Computed values

Q: What does HSE06 give for Sc4MgLi2Ge2Si6O24 in P-1?
A: The computed lowest direct bandgap is 6.26 eV.

Q: What does r2SCAN+rVV10 give for MnKHTe in P3m1?
A: The magnetization M is 0.00 μB/atom.

Q: What does r2SCAN+rVV10 give for ordered Sr2.5Ca0.5SnSe2S2 in Cm?
A: The formation enthalpy is -1.94 eV atom⁻¹.

Task: estimate the AMSET without the carriers' screening of phonons (r2SCAN's bands fitted to HSE06's, with spin-orbit coupling) result for LaAsSe in Pnma (temperature: 600, bands: hse06, carriers: electrons, doping: 19).
Answer: AMSET electron drift mobility at T = 600 K 62 cm² V⁻¹ s⁻¹, second-best-axis μn at 600 K computed with AMSET 23 cm² V⁻¹ s⁻¹, Fröhlich scattering fraction for electrons in the impurity-free crystal at 600 K 90 %, polar optical phonon scattering rate of electrons in the pure crystal at 600 K 80.7 per ps, AMSET carrier mobility at an n-type doping level of 10¹⁹ cm⁻³ and T = 600 K 54 cm² V⁻¹ s⁻¹ and electrical conductivity σ calculated with AMSET for 10¹⁹ cm⁻³ electron doping at 600 K 86 S/cm